Simulation summary

According to transition-state theory on HSE06-D3(BJ)//r²SCAN+rVV10, the reaction O-SnCl3* + H2O → O-SnCl2(OH)* + HCl (co-reactant's ligand exchange; following O-H* + SnCl4 → O-SnCl3* + HCl; the grafted Sn is bonded to one O and one OH of the surface) on hydroxylated wurtzite ZnO(0001) (5.6 bridging OH nm⁻²) (1.08 nm² cell) (remark: r2SCAN+rVV10 missed its lab check on barriers; a higher saddle may lie on the way; the barrier may be largely the molecule's release from another site; the polar slab has an unscreened field; the products lie above the transition state; the saddle may be that of another motion) has a log10 of the rate of crossing the barrier in s⁻¹ (from the gas at 1 Torr, per free site, 300 °C) of 0.6, a log10 of the rate of crossing the barrier in s⁻¹ (from the gas at 1 Torr, per free site, 400 °C) of 0.9, a log10 of the rate constant of crossing the barrier in s⁻¹ (from the adsorbed state, 100 °C) of -6.5, a log10 of the rate constant of crossing the barrier in s⁻¹ (from the adsorbed state, 200 °C) of -2.2, a log10 of the rate constant of crossing the barrier in s⁻¹ (from the adsorbed state, 300 °C) of 0.7 and a log10 of the rate constant of crossing the barrier in s⁻¹ (from the adsorbed state, 400 °C) of 2.7.
At the transition-state theory on rev-vdW-DF2//r²SCAN+rVV10 level, the etch step (*Si)2(*SiF)SiF + Cl2(g) → (*Si)2SiClF + *SiClF (Cl2 breaking the Si-Si dimer bond) on (2×1)-reconstructed Si(100) surface with each dimer atom capped by a single F (1.18 nm² cell) (remark: r2SCAN+rVV10 missed its lab check on barriers; a lower path may exist; for an etchant aimed at that atom, though a free one may go elsewhere) shows a log10 of the rate of crossing the barrier in s⁻¹ (from the gas at 1 Torr, per free site, 25 °C) of 0.7, a log10 of the rate of crossing the barrier in s⁻¹ (from the gas at 1 Torr, per free site, 250 °C) of 1.5, a log10 of the rate of crossing the barrier in s⁻¹ (from the gas at 1 Torr, per free site, 600 °C) of 2.0, a log10 of the rate constant of crossing the barrier in s⁻¹ (from the adsorbed state, 25 °C) of 7.6 and a log10 of the rate constant of crossing the barrier in s⁻¹ (from the adsorbed state, 250 °C) of 9.4.
At the transition-state theory on RPBE//r²SCAN+rVV10 level, the etch step (*Si)GeCl3 + Cl(g) → *Si• + GeCl4(g) (Cl• breaking the last Ge-Si back bond, from the Ge side; once the site has reacted with 2 Cl2) on Si0.5Ge0.5(100)-(2×1), with one Cl on each dimer atom (at a site where one Ge atom starts bonded to Cl at 2.17, Cl at 2.17, Cl at 2.17, Si at 2.52 Å, 1.22 nm² cell) (remark: r2SCAN+rVV10 missed its lab check on barriers; includes the strain of a crowded layer; one random arrangement of the alloy; semilocal DFT tends to lower or remove radicals' barriers; without the halogen atom's spin-orbit coupling) shows a log10 of the rate of crossing the barrier in s⁻¹ (from the gas at 1 Torr, per free site, 25 °C) of -0.9, a log10 of the rate of crossing the barrier in s⁻¹ (from the gas at 1 Torr, per free site, 250 °C) of 1.3 and a log10 of the rate of crossing the barrier in s⁻¹ (from the gas at 1 Torr, per free site, 600 °C) of 2.5.
At the transition-state theory on ωB97M-V//r²SCAN+rVV10 level, the reaction O-GeH3* + O3 → O-GeH2(OOOH)* (oxidant's insertion; following O-H* + Ge2H6 → O-GeH3* + GeH4; the grafted Ge is bonded to one O of the surface; GeH3 = germyl) on α-cristobalite SiO2(101) with 4.9 single silanols per nm² (1.63 nm² cell) (remark: not checked against measurements; one determinant describes ozone poorly) shows a log10 of the rate of crossing the barrier in s⁻¹ (from the gas at 1 Torr, per free site, 100 °C) of -1.9, a log10 of the rate of crossing the barrier in s⁻¹ (from the gas at 1 Torr, per free site, 200 °C) of -1.2, a log10 of the rate of crossing the barrier in s⁻¹ (from the gas at 1 Torr, per free site, 300 °C) of -0.7, a log10 of the rate of crossing the barrier in s⁻¹ (from the gas at 1 Torr, per free site, 400 °C) of -0.3, a log10 of the rate constant of crossing the barrier in s⁻¹ (from the adsorbed state, 100 °C) of 4.9 and a log10 of the rate constant of crossing the barrier in s⁻¹ (from the adsorbed state, 200 °C) of 6.3.
According to transition-state theory on HSE06-D3(BJ)//r²SCAN+rVV10, the etch step (*Ge)2GeF2 + HCl(g) → (*Ge)GeClF2 + *GeH (HCl breaking the Ge-Ge back bond; once the site has reacted with 1 F2) on Ge(111), with one F on each top Ge atom (1.25 nm² cell) (remark: r2SCAN+rVV10 missed its lab check on barriers; an adsorbed atom starts beneath the surface; other bonds change too) has a log10 of the rate of crossing the barrier in s⁻¹ (from the gas at 1 Torr, per free site, 25 °C) of -15.3, a log10 of the rate of crossing the barrier in s⁻¹ (from the gas at 1 Torr, per free site, 250 °C) of -7.2, a log10 of the rate of crossing the barrier in s⁻¹ (from the gas at 1 Torr, per free site, 600 °C) of -2.7, a log10 of the rate constant of crossing the barrier in s⁻¹ (from the adsorbed state, 25 °C) of -8.6 and a log10 of the rate constant of crossing the barrier in s⁻¹ (from the adsorbed state, 250 °C) of 0.6.
At the transition-state theory on rev-vdW-DF2//r²SCAN+rVV10 level, the ligand transfer F* + NbCl5 → Cl* + NbFCl4, which hands Cl to a top Al atom (originally bonded to 2 O and 2 F) on amorphous Al₂O₃ with 7.2 F/nm² (1.11 nm² cell) (remark: r2SCAN+rVV10 missed its lab check on barriers; a higher saddle may lie on the way; one patch of a glass that a learned potential made; the products lie above the transition state; the surface is metastable, as it has a lower form) shows a log10 of the rate of crossing the barrier in s⁻¹ (from the gas at 1 Torr, per free site, 250 °C) of 3.9, a log10 of the rate of crossing the barrier in s⁻¹ (from the gas at 1 Torr, per free site, 350 °C) of 3.3, a log10 of the rate constant of crossing the barrier in s⁻¹ (from the adsorbed state, 150 °C) of 5.3, a log10 of the rate constant of crossing the barrier in s⁻¹ (from the adsorbed state, 250 °C) of 6.7 and a log10 of the rate constant of crossing the barrier in s⁻¹ (from the adsorbed state, 350 °C) of 7.7.
At the transition-state theory on RPBE//r²SCAN+rVV10 level, the reaction Al(CH3)3(g) → Al(CH3)2* + CH3* (dissociative adsorption) at the two atoms of one dimer (bare As and bare As) on clean InAs(001)-β2(2×4) (the dimer is a top one, 2.96 nm² cell) (remark: r2SCAN+rVV10 missed its lab check on barriers) shows a log10 of the rate of crossing the barrier in s⁻¹ (from the gas at 1 Torr, per free site, 400 °C) of -8.8, a log10 of the rate of crossing the barrier in s⁻¹ (from the gas at 1 Torr, per free site, 550 °C) of -7.1 and a log10 of the rate of crossing the barrier in s⁻¹ (from the gas at 1 Torr, per free site, 700 °C) of -5.9.
According to transition-state theory on HSE06-D3(BJ)//r²SCAN+rVV10, the etch step O3(g) → O (on 1 Se) + O2 (near the surface, with no covalent bond to it) (O3 breaking its O-O bond) on single-layer WSe₂ sheet (1.51 nm² cell) (remark: not checked against measurements; a spin crossing wasn't calculated) has a log10 of the rate of crossing the barrier in s⁻¹ (from the gas at 1 Torr, per free site, 25 °C) of -9.8, a log10 of the rate of crossing the barrier in s⁻¹ (from the gas at 1 Torr, per free site, 250 °C) of -4.3 and a log10 of the rate of crossing the barrier in s⁻¹ (from the gas at 1 Torr, per free site, 600 °C) of -1.1.
According to transition-state theory on rev-vdW-DF2//r²SCAN+rVV10, the ligand transfer F* + NbCl5 → Cl* + NbFCl4, which hands Cl to a top Al atom (originally bonded to 4 F and 2 O) on amorphous AlOF (1.39 nm² cell) (remark: r2SCAN+rVV10 missed its lab check on barriers; a higher saddle may lie on the way; a lower path may exist; one site of one small amorphous model; the barrier may be largely the molecule's release from another site; the products lie above the transition state; the starting site has a lower form) has a log10 of the rate of crossing the barrier in s⁻¹ (from the gas at 1 Torr, per free site, 250 °C) of -0.4, a log10 of the rate of crossing the barrier in s⁻¹ (from the gas at 1 Torr, per free site, 350 °C) of -0.4, a log10 of the rate constant of crossing the barrier in s⁻¹ (from the adsorbed state, 150 °C) of -3.4, a log10 of the rate constant of crossing the barrier in s⁻¹ (from the adsorbed state, 250 °C) of -0.4 and a log10 of the rate constant of crossing the barrier in s⁻¹ (from the adsorbed state, 350 °C) of 1.6.
At the transition-state theory on RPBE//r²SCAN+rVV10 level, the ligand transfer F* + TiCl4 → Cl* + TiFCl3, which hands Cl to a top Sc atom (originally bonded to 6 F) on sixfold-coordinated site on ScF₃(100) (1.62 nm² cell) (remark: r2SCAN+rVV10 missed its lab check on barriers; a higher saddle may lie on the way; a lower path may exist) shows a log10 of the rate of crossing the barrier in s⁻¹ (from the gas at 1 Torr, per free site, 350 °C) of -3.8.
According to transition-state theory on r²SCAN+rVV10, the ligand transfer F* + AlCl(CH3)2 → CH3* + AlFCl(CH3), which hands CH3 to a top Si atom (originally bonded to 3 N and 1 F) on F/NH-terminated β-Si₃N₄(0001) (6.0 F/nm², 6.0 NH/nm²) (1.50 nm² cell) (remark: this method missed its lab check on barriers; a higher saddle may lie on the way) has a log10 of the rate of crossing the barrier in s⁻¹ (from the gas at 1 Torr, per free site, 150 °C) of -12.5, a log10 of the rate of crossing the barrier in s⁻¹ (from the gas at 1 Torr, per free site, 250 °C) of -10.3, a log10 of the rate of crossing the barrier in s⁻¹ (from the gas at 1 Torr, per free site, 350 °C) of -8.9, a log10 of the rate constant of crossing the barrier in s⁻¹ (from the adsorbed state, 150 °C) of -10.0, a log10 of the rate constant of crossing the barrier in s⁻¹ (from the adsorbed state, 250 °C) of -5.9 and a log10 of the rate constant of crossing the barrier in s⁻¹ (from the adsorbed state, 350 °C) of -3.2.
At the transition-state theory on ωB97M-V//r²SCAN+rVV10 level, the reaction SbH3(g) → SbH2* + H* (dissociative adsorption; SbH2 goes to the Ga atom and H to the As atom) at two bonded surface atoms (bare Ga and bare As) on clean GaAs(110) (1.35 nm² cell) (remark: r2SCAN+rVV10 missed its lab check on barriers) shows a log10 of the rate of crossing the barrier in s⁻¹ (from the gas at 1 Torr, per free site, 400 °C) of -2.3, a log10 of the rate of crossing the barrier in s⁻¹ (from the gas at 1 Torr, per free site, 550 °C) of -1.3, a log10 of the rate of crossing the barrier in s⁻¹ (from the gas at 1 Torr, per free site, 700 °C) of -0.7, a log10 of the rate constant of crossing the barrier in s⁻¹ (from the adsorbed state, 400 °C) of 3.5, a log10 of the rate constant of crossing the barrier in s⁻¹ (from the adsorbed state, 550 °C) of 5.2 and a log10 of the rate constant of crossing the barrier in s⁻¹ (from the adsorbed state, 700 °C) of 6.4.
According to transition-state theory on rev-vdW-DF2//r²SCAN+rVV10, the etch step CF4(g) → CF3 (on 2 Ru) + F (on 1 Al and 1 Ru) (CF4 breaking its C-F bond) on unpassivated RuAl(110) surface (1.00 nm² cell) (remark: not checked against measurements; its electronic state is in doubt; r2SCAN+rVV10's magnetism here may be an artefact) has a log10 of the rate of crossing the barrier in s⁻¹ (from the gas at 1 Torr, per free site, 25 °C) of -17.2, a log10 of the rate of crossing the barrier in s⁻¹ (from the gas at 1 Torr, per free site, 250 °C) of -8.1, a log10 of the rate of crossing the barrier in s⁻¹ (from the gas at 1 Torr, per free site, 600 °C) of -3.0 and a log10 of the rate constant of crossing the barrier in s⁻¹ (from the adsorbed state, 25 °C) of -9.1.
At the transition-state theory on RPBE//r²SCAN+rVV10 level, the etch step NF3(g) → F (on 1 In) + NF2 (on 1 As) (NF3 breaking its N-F bond) on In₀.₅Ga₀.₅As(110) (clean surface) (1.46 nm² cell) (remark: not checked against measurements; the alloy is an ordered stand-in) shows a log10 of the rate of crossing the barrier in s⁻¹ (from the gas at 1 Torr, per free site, 25 °C) of -4.2, a log10 of the rate of crossing the barrier in s⁻¹ (from the gas at 1 Torr, per free site, 250 °C) of -1.2 and a log10 of the rate of crossing the barrier in s⁻¹ (from the gas at 1 Torr, per free site, 600 °C) of 0.5.
According to transition-state theory on ωB97M-V//r²SCAN+rVV10, the reaction H(g) + F* → HF(g) (abstraction by a radical) at a surface C atom on (110) surface of diamond covered with hydrogen except at the reaction site (a neighbouring C bears H, 1.07 nm² cell) (remark: r2SCAN+rVV10 missed its lab check on barriers) has a log10 of the rate of crossing the barrier in s⁻¹ (from the gas at 1 Torr, per free site, 700 °C) of 0.4, a log10 of the rate of crossing the barrier in s⁻¹ (from the gas at 1 Torr, per free site, 900 °C) of 1.4 and a log10 of the rate of crossing the barrier in s⁻¹ (from the gas at 1 Torr, per free site, 1100 °C) of 2.0.
According to transition-state theory on HSE06-D3(BJ)//r²SCAN+rVV10, the reaction Si-H* + InMe3 → Si-InMe2* + CH4 (ligand exchange on a hydrogen-ended surface) on 4H-SiC(0001), with one H on each top Si atom (0.98 nm² cell) (remark: not checked against measurements; on the hexagonally stacked one of this polytype's two terraces) has a log10 of the rate of crossing the barrier in s⁻¹ (from the gas at 1 Torr, per free site, 100 °C) of -16.1, a log10 of the rate of crossing the barrier in s⁻¹ (from the gas at 1 Torr, per free site, 200 °C) of -12.7, a log10 of the rate of crossing the barrier in s⁻¹ (from the gas at 1 Torr, per free site, 300 °C) of -10.5, a log10 of the rate of crossing the barrier in s⁻¹ (from the gas at 1 Torr, per free site, 400 °C) of -8.9, a log10 of the rate constant of crossing the barrier in s⁻¹ (from the adsorbed state, 100 °C) of -10.6 and a log10 of the rate constant of crossing the barrier in s⁻¹ (from the adsorbed state, 200 °C) of -5.7.